Simulation summary

hydroxylated α-Al2O3(0001), with 15.3 bridging OH per nm², O atom (in C4H10AlO4; bonded to 2 O) of the adsorbed product of the step O-AlMe(OiPr)* + O3 → O-AlMe(OCMe2-OOOH)* (earlier: AlMe2(OiPr) monomer binds at O-H and loses Me as CH4), coverage 0.73 per nm² / r2SCAN ΔSCF on r2SCAN+rVV10 geometries (remark: not checked against measurements; the product may have lower forms; less sure, as electrons probably drifted into a level that the hole pulls down) / O 1s core-level shift relative to O bonded to 2 O in gas-phase O₃: -8.38 eV / O 1s CLS, final-state (screening) term, relative to O bonded to 2 O in gaseous O₃: -2.21 eV
beta-Si3N4 (P63/m), interstitial Ir, charge 0, spin 1/2, about C1 symmetry / HSE06 / total iridium spin population: 0.80 electrons / total nitrogen spin population: 0.20 electrons / total silicon spin population: 0.00 electrons
amorphous Ga-Zn oxide (Ga:Zn = 1:5), Zn atom (neighbours O at 1.87, 1.94 and 1.95 Å; nearest metal Zn at 2.79 Å; 2.41 Å from the defect) at an O vacancy (charge +2; the missing O was bonded to 4 Zn; nearest metals Zn at 2.1 Å, Zn at 2.4 Å, Zn at 2.5 Å, Zn at 2.5 Å and Zn at 3.0 Å) / LAK on r2SCAN geometries (remark: such values missed their lab check; a learned potential made the glass) / C_Q (e²qQ/h) of ⁶⁷Zn: 49.3 MHz / ηQ: 0.48
In at the Σ9 (114)[1-10] symmetric tilt grain boundary in fcc Cu, one solute atom per 1.08 nm² / r2SCAN (remark: only its sign was checked against measurements) / change in Griffith work of interfacial separation per solute atom (Rice-Wang, negative if embrittling), solute kept at the site where cleavage finds it: -0.54 eV / change in work of separation per unit area (solute left in its as-cleaved position): -0.08 J/m2
zinc blende indium phosphide, antimony at the indium position (SbIn), total spin moment of 1 μB in the +1 charge state and 0 μB in the 0 charge state / HISS + one-dimensional multiphonon theory with HSE06 coupling (remark: such values missed their lab check badly, and real capture can be far faster) / σn (direct multiphonon, 300 K, q = +1): 2.4e-13 cm²
Ru(0001) surface with a 1/4 ML p(2×2) oxygen adlayer in hcp hollow sites, surface O atom (bonded to 3 Ru, and to Mo of the adsorbate; 0.2 Å above the adsorbate-free surface's top heavy atom) beside intact adsorbed Mo(NtBu)2(NMe2)2, surface coverage 0.57 nm⁻² / r2SCAN+rVV10 / shortest O–Ru bond length: 2.06 angstrom / maximum bond distance r_max(O–Ru): 2.16 angstrom / surface–adsorbate O–Mo bond length: 2.04 angstrom
amorphous In-Ga oxide (In:Ga = 1:1), In atom (with a share of the trapped electrons; neighbours O at 2.12, 2.14, 2.20 and 2.25 Å; H at 1.80 Å; nearest metal In at 3.10 Å; 1.8 Å from the defect) at an O vacancy with one H 2.6 Å away (charge -1; as H on metal; the missing O was bonded to 2 In and 1 Ga; the metals nearest to the vacant site are Ga at 1.6 Å, In at 1.9 Å, In at 2.0 Å, Ga at 3.6 Å and In at 3.7 Å) / r2SCAN (remark: a learned potential made the glass; metals trap two of the electrons, and in HSE06 such forms are almost never as stable as charge +1) / change in s-orbital occupation in the atomic sphere relative to the same atom in the defect-free structure: 0.06
cleavage of SiHCl₃* into SiHCl₂* and Cl* on CsCl-structured RuSi(110) with Ru/Si termination and 12.3 preadsorbed O per nm², 0.97 nm² surface supercell / harmonic transition-state theory on RPBE//rev-vdW-DF2 (remark: the layer has a lower arrangement that the search missed; the barrier may be too high, as the path starts above the reactants' lowest state; the surface itself rearranges; counts from the reactant's rearranged layer; the top may be too high, as its layer is in a higher form than the reactant's; the search may have missed a lower arrangement of the layer; may include a further rebuilding of the surface) / log10(reaction probability per collision from the gas) at 300 °C, site blocking by the layer ignored: -39.3
rutile TiO2 (P42/mnm), Fe on Ti's site, net spin 5 μB at charge -1 and 4 μB at charge -2 / DD-r2SCAN (remark: depends on the cell's size; the host also self-traps holes; such values missed their lab check) / vertical emission energy for radiative hole capture at charge state -2: 1.94 eV
amorphous In-Ga-O with In:Ga = 2:1, Ga atom (bonded to 5 O at 1.83 to 2.23 Å), quenched sample no. 8, free of defects / HSE06 on r2SCAN geometries (remark: such values missed their lab check; a learned potential made the glass) / quadrupole interaction constant C_Q of the ⁷¹Ga nucleus: 22.2 MHz
an N vacancy with added OH near the interface of Si3N4 on the polar faces of GaN, 1.4 Å into the GaN from interface 1, the Ga face, (0001), of GaN against Si3N4 / TASK (remark: one site in one model; the passivant doesn't stay bonded at the defect; includes a wider rearrangement of the stack; the same calculation in HSE06 missed its lab check) / thermodynamic charge transition level ε(+2/0) referenced to the GaN valence band maximum: 1.38 eV
rhodium thermal ALD on the Rh(111) surface by alternating RhH(PF₃)₄ and HCHO pulses, doses: 10 Pa for 2 s then 100 Pa for 10 s, with 5 s purges / a mean-field microkinetic model on r2SCAN+rVV10//rev-vdW-DF2 (worse than guessing on published processes) (remark: this model missed its lab check; the slab's lower magnetic state isn't used; unlimited, CVD-like growth from an endless supply of gas, with solid Rh2P favoured; the precursor alone deposits more if its residues can form a compound; not yet steady) / net Rh growth per cycle at 300 °C: 0.17 atoms/nm²
gaseous ScCl3(NMe3), name: trichloro(trimethylamine)scandium / r2SCAN-D4//ωB97X-D3(BJ) (remark: not checked against measurements) / ionisation energy (vertical): 10.01 eV / adiabatic IP (cation fragments into a weakly bound complex): 8.90 eV / adiabatic electron affinity (AEA): 0.39 eV / negative-ion vertical detachment energy: 1.04 eV
hydroxylated (1̄11) facet of m-HfO₂ bearing 2.3 terminal and 2.3 bridging OH groups plus 2.3 adsorbed H₂O per nm², N atom (in C8H26N4Zr; bonded to 2 C and Zr; one of 2 alike) of reacted Zr(NMe2)4 (turned into C8H26N4Zr (with H2 from the slab, on O)), surface coverage 0.76 nm⁻² / PBEsol ΔSCF on r2SCAN+rVV10 geometries (remark: not checked against measurements; other products may be lower) / ΔBE(N 1s) relative to N bound to 2 C and Zr in Zr(NMe2)4(g): 0.59 eV
AlH(Me-amd) adsorbed on Al-terminated NiAl(100), Me-amd: N,N'-dimethylacetamidinate / rev-vdW-DF2 / work function change upon adsorption at one adsorbate per 1.0 nm²: -0.33 eV / highest harmonic wavenumber of the adsorbate: 3001 cm-1
SiCH₃* → CH₃* + Si* on the Co/Si-terminated CoSi₂(110) surface / RPBE//rev-vdW-DF2 (remark: not checked against measurements) / reaction energy E_rxn, non-interacting separate adsorbates: 0.78 eV
(110) surface of iron with one adatom, reaction Fe* + 2 HCl(g) + 2 N2H4(g) → FeCl2(N2H4)2(g) + H2(g) at the added Fe atom (originally bonded to 4 Fe), surface unit cell of 1.44 nm² / r2SCAN+rVV10 (remark: not checked against measurements) / ΔE_overall per atom removed: -2.54 eV
Au impurity at the Σ9 (221)[11̄0] symmetric tilt grain boundary in body-centered cubic Mo, solute coverage of one atom per 0.89 nm² / r2SCAN (remark: only its sign was checked against measurements) / free-surface minus interface segregation energy per solute atom (Rice-Wang, negative = embrittling), with the most stable site on either fracture surface: -0.89 eV / Δ(2γ_int), solute at its most stable site on either fracture surface: -0.16 J/m2
4H-silicon carbide (P6₃mc), gallium at the silicon position adjacent to chlorine at the carbon position (GaSi–ClC), 4H polytype, charge +1, spin 1/2, on the hexagonal site of C and the hexagonal site of Si, about Cs symmetry, nucleus: Si with 4 C at 1.89 to 1.91 Å and 1 Si at 2.63 Å, 2.63 Å from the atom with the most spin / DD-PBE0 on HSE06 geometries / N↑ − N↓ in the atom's Voronoi cell: 0.050 electrons
WOF on the Si-terminated tetragonal WSi₂(112) surface at an initial F coverage of 9.6 atoms/nm², 1.24 nm² surface supercell / rev-vdW-DF2 (remark: the surface itself rearranges; the layer rearranges into a higher form than its reference, and a lower one may exist; may include a further rebuilding of the surface) / q_ads (Bader): -0.81 e / adsorption-induced work function change: 0.14 eV / highest harmonic wavenumber of the adsorbate: 648 cm-1
ZnO (space group P63mc) doped with 2.6×10²¹ cm⁻³ Mo (6.25% of the Zn sublattice), supercell with periodic neutral dopants, lattice constants from r2SCAN for the undoped host, m site, no spin-orbit / r2SCAN (remark: the same calculation in HSE06 missed its lab check; another form is close in energy, and other methods may prefer it) / theoretical doping-induced band gap change between the host-like band edges: -0.066 eV
θ-CuAl₂ (211) twin boundary with W replacing Al, number of solute atoms per unit GB area = 1.36 nm⁻² / r2SCAN (remark: not checked against measurements; may include another fault beside the boundary) / E_seg (best site, relative to the matching site in bulk CuAl₂, negative if bound): -0.81 eV
diamond cubic Si (Fd-3m), C on Si's site next to Sb on Si's site, net spin 0 μB at charge +1 and 1 μB at charge 0 / DD-r2SCAN (remark: the pair isn't bound at some charges; from an extrapolated curve; such barriers missed their lab check, and real ones can be far lower) / classical electron trapping barrier from configuration-coordinate potential energy curves, defect charge +1 before capture: 0.00 eV
MgO (Fm-3m), Na on Mg's site next to Na on Mg's site, in its lowest form at each charge / HSE06 (remark: the supercell may bias an open shell's anisotropy; not checked against measurements) / change in defect formation energy at -1.5% volumetric strain under hydrostatic deformation, charge state 0: 182 meV / change in defect formation energy at +1.5% volumetric strain under hydrostatic deformation, charge state 0: -183 meV / formation energy shift for q = 0 under -2% in-plane biaxial strain on (001), energetically preferred orientation: 306 meV / formation energy shift for q = 0 under +2% in-plane biaxial strain on (001), energetically preferred orientation: -343 meV / change in defect formation energy at -1% strain under uniaxial stress along [110] for charge state 0, most favorable orientation: 13 meV / change in defect formation energy at +1% strain under uniaxial stress along [110] for charge state 0, most favorable orientation: -121 meV
tantalum disilicide (TaSi₂) (P6₂22), vacancy-mediated migration of iridium, on the Si sublattice, in a pair with one Si vacancy / optB86b-vdW on r2SCAN geometries (remark: not checked against measurements; activation energies built on it missed their lab check) / energy barrier for migration parallel to [001]: 0.93 eV / upper bound on the barrier to 3D long-range migration, Em: 1.12 eV / highest saddle-point energy for solute jumps, relative to the most stable solute–vacancy pair: 0.93 eV
gaseous GeH3(NH2), name: aminogermane / binary-encounter-Bethe (BEB) theory on G0W0 levels//ωB97X-D3(BJ) (remark: not checked against measurements) / total cross section for ionization by electron impact at 10 eV: 0.000446 Å² / total cross section for ionization by electron impact at 12 eV: 0.241 Å² / total cross section for ionization by electron impact at 15 eV: 1.22 Å² / total cross section for ionization by electron impact at 20 eV: 3.04 Å² / total cross section for ionization by electron impact at 30 eV: 5.54 Å² / total cross section for ionization by electron impact at 50 eV: 7.31 Å²
(101)-oriented α-cristobalite SiO₂ with a single-silanol surface concentration of 4.9 × 10¹⁴ cm⁻², O atom (in C7H17HfN2O2; bonded to C and Hf; one of 2 alike) of the adsorbed product of the step O-Hf(NEtMe)3* + HCOOH → O-Hf(NEtMe)2(O2CH)* + HNEtMe (earlier: Hf(NEtMe)4 binds at O-H and loses NEtMe as HNEtMe), surface coverage 0.61 nm⁻² / r2SCAN ΔSCF on r2SCAN+rVV10 geometries (remark: its lab check passed, but had no case like this; the product may have lower forms; less sure, as electrons probably drifted into a level that the hole pulls down) / O 1s core-level binding energy (CLBE, from the surface's pre-adsorption vacuum level, aligned to one measured peak): 538.47 eV / binding energy offset of the oxygen 1s photoemission peak from the substrate's own peak: 0.50 eV / relaxation contribution to the O 1s chemical shift with respect to the substrate peak: -0.18 eV
tin monoxide (SnO) (P4/nmm), (001) face, litharge structure, 19.1 Å slab, relaxed in the 1×1 cell, cut between atomic planes 2.48 Å apart, with Sn outermost on both sides, for the Sn atom 2.31 Å below the outermost atom / r2SCAN+rVV10 / outward relaxation relative to the bulk-terminated position: 0.00 angstrom / lateral displacement relative to the bulk-terminated position: 0.00 angstrom / Bader effective charge Q: 1.32 e / shortest Sn-O interatomic distance: 2.222 angstrom
Mo3Si (Pm-3n), He trapped at a vacancy of Mo, He next to 2 Mo and 4 Si, including the vacancy's formation, He taken from He gas, removed Mo referred to the pure element / RPBE on rescaled r2SCAN geometries (remark: not checked against measurements) / dissolution energy neglecting zero-point vibrations: 3.63 eV / dissolution energy with r2SCAN zero-point correction: 3.72 eV
bare Cu2O(111), C atom (bonded to H, 2 C and Hf; one of 5 alike) of intact adsorbed HfCp(NMe2)3, coverage 0.81 per nm² / r2SCAN on r2SCAN+rVV10 geometries (remark: another termination may be more stable; the surface is metastable, as it has a lower form; partly dissociated, with a bond stretched by over 18%; less sure, as electrons probably drifted into a level that the hole pulls down) / Bader charge of C with the core hole (hole charge included): -1.29 e / screening electrons gained by the adsorbate with the core hole (Bader count, which overstates charge transfer): 0.23
amorphous In-Ga-O with In:Ga = 1:5, O atom (bonded to 1 In and 2 Ga at 1.81 to 2.10 Å), quenched sample no. 7, free of defects / r2SCAN (remark: such values missed their lab check; a learned potential made the glass) / ¹⁷O quadrupole coupling constant (C_Q): 4.95 MHz / ηQ: 0.26
Si vacancy with added 2 H near the interface of HfO2/SiO2 on Si(001), depth 3.0 Å in the Si, upper (001) face against SiO₂, interface 1 / HISS (remark: one site in one model; one charge is only metastable; the same calculation in HSE06 missed its lab check) / (+2/+1) charge transition level above the Si VBM: -0.16 eV / (-1/-2) charge transition level above the Si VBM: 1.80 eV